Within HSE06 hybrid DFT, V_{As}^0 in GaInAsSb [R3m] (28 atoms/cell) is found to have a cell spin magnetic moment of 1 Bohr magnetons and a max. atomic spin moment ms of 0.061 Bohr magnetons.
Within MACE-MPA-0+D3(BJ) (machine-learned potential), a nanosheet of Mo2S3Se [P2/m] (1-layer slab) is found to have a cleaving energy of 0.54 J m-2.